Fe2CoNi (I-4m2)
functional: MEAM (force field)
remark: without LO-TO splitting
top optical phonon: 289 cm⁻¹

ordered YSc0.5Al0.5N2 (R3m)
functional: PET-OMAD-S (machine-learned potential)
remark: without LO-TO splitting
top optical phonon: 646 cm⁻¹

Sb6STe8 (C2/m)
functional: PET-OMat-S+D3(BJ) (machine-learned potential)
remark: without LO-TO splitting
top optical phonon: 170 cm⁻¹

ordered InTe0.5Se0.5 (R3m)
functional: PBE+D4
remark: without LO-TO splitting
top optical phonon: 208 cm⁻¹

CuZnSe2 (R3m)
functional: MACE-MPA-0 (machine-learned potential)
remark: without LO-TO splitting
top optical phonon: 194 cm⁻¹

Co2ZnSn (P4/mmm)
functional: MACE-MPA-0 (machine-learned potential)
remark: without LO-TO splitting
top optical phonon: 191 cm⁻¹

LiGaS2 (I-42d)
functional: SevenNet-0 (machine-learned potential)
remark: without LO-TO splitting
top optical phonon: 325 cm⁻¹

IrNiGeSi (Pmn2_1)
functional: PET-OMat-S (machine-learned potential)
remark: without LO-TO splitting
top optical phonon: 428 cm⁻¹